According to HSE06 (relaxed in HSE06), two H trapped at one O vacancy in amorphous In2O3 (remark: a learned potential made the glass; not checked against measurements) has a SD over sites of the vacancy-filling reaction energy per H atom, H2 gas as source, charge +2 before and 0 after filling, EF = E_CBM of 0.24 eV.
According to r2SCAN+rVV10, one HCl molecule in SiO2 (amorphous) (saddle-point configuration at one amorphous cell's Si7O7 ring bottleneck, nearest atom 2.1 Å from the center in the gas-free matrix, minimum penetrant–matrix distance H–O 2.06 Å) (remark: a learned potential made the glass) has a net Bader charge on the molecule of 0.02 e, a guest molecule bond length of 1.289 Å, a maximum displacement d_max of any glass atom of 0.75 Å and a strain energy stored in the glass of 0.70 eV.
According to rev-vdW-DF2//r2SCAN+rVV10, BF3 adsorbate on a hydroxylated monoclinic HfO2(-111) surface with terminal and bridging OH coverages of 2.3 and 2.3 per nm², respectively (undissociated, 0.76 molecules/nm²) (remark: not checked against measurements) has an adsorption energy, defined as E(adsorbate/surface) − E(surface) − E(free adsorbate) of -1.70 eV.
According to r2SCAN+rVV10, the etch step (*Si)(*SiH)SiF2 → the surface without it + SiF2(g) (SiF2 leaving; once the site has reacted with 1 HF) on slab of Si(110) whose top-layer atoms are each capped with one H (lateral cell size: 1.25 nm²) has a zero-point correction to the activation barrier of -0.05 eV and a zero-point correction to the reaction energy (to the separated products) of -0.09 eV.